Simulation summary

Measurements on SiO2 (amorphous) find an electron mass of 0.5 m_e (film, tunnelling effective mass, thermally grown thin oxide, Fowler-Nordheim tunnelling).
Q: What does DFT-LDA give for beta-cristobalite SiO2 in I-42d (+1% biaxial strain in the (001) plane)?
A: The conduction-band effective mass is 0.56 m_0.